crystal & space group & theory & result \\
\hline
trigonal Ni$_2$PtSn$_6$ & P-31m & r2SCAN meta-GGA & unscreened Drude ħω_p 5.12 eV; minimum unscreened plasma energy over polarizations 4.40 eV; lowest-energy plasmon 14.60 eV; Q$_{LSP}$ (−ε′/ε″) at 633 nm 0.32; percentage of solar radiation absorbed by an opaque slab 30 %; VLT (10 nm film) 17 % \\
K2InUBr6 & C2/m & r²SCAN+U & density of states effective mass for electrons 0.80 m₀; effective conduction band density of states (300 K) 1.8e+19 per cm³; separation between the lowest conduction band and the next one of the same spin 0.03 eV; separation between the spin-up and spin-down conduction band minima 0.32 eV; effective mass of holes 40 m₀; valence band DOS mass 11 m₀ \\
TaNbW6 & Cmmm & r2SCAN meta-GGA & V/N 16.3 Å³ per atom \\
monoclinic C$_{14}$H$_8$N$_2$ & P2$_1$/c & r2SCAN meta-GGA & electronic band gap at the r2SCAN level without SOC 2.31 eV \\